1. zinc-blende gallium monophosphide (space group F-43m), gallium-site copper, charge -1, spin 1/2, about C1 symmetry, nucleus: P with 4 Ga at 2.36 to 2.38 Å, 5.89 Å from the atom with the most spin, mean of 2 alike: HSE06 hybrid DFT (remark: the isotropic part lacks core polarization) principal ³¹P hyperfine value (smallest in size) 13.2 MHz, principal ³¹P hyperfine value (middle in size) 13.7 MHz, principal ³¹P hyperfine value (largest in size) 43.8 MHz
2. 3C-carborundum, silicon-site phosphorus next to a missing carbon atom, 3C polytype, charge 0, spin 1/2, about Cs symmetry, nucleus: P with 3 C at 1.86 Å, part of the defect, 3.19 Å from the atom with the most spin: HSE06 hybrid DFT (remark: the isotropic part lacks core polarization) principal ³¹P hyperfine value (smallest in size) -0.30 MHz, principal ³¹P hyperfine value (middle in size) 6.32 MHz, principal ³¹P hyperfine value (largest in size) 15.2 MHz
3. zinc-blende indium monophosphide (space group F-43m), phosphorus-on-indium antisite defect next to a missing indium atom, charge 0, spin 1/2, about Cs symmetry, nucleus: P with 4 P at 2.18 to 2.27 Å, part of the defect, 6.6 Å from the atom with the most spin: HSE06 hybrid DFT (remark: a lower, rearranged state exists; the isotropic part lacks core polarization) principal ³¹P hyperfine value (smallest in size) -1.93 MHz, principal ³¹P hyperfine value (middle in size) -2.86 MHz, principal ³¹P hyperfine value (largest in size) -2.91 MHz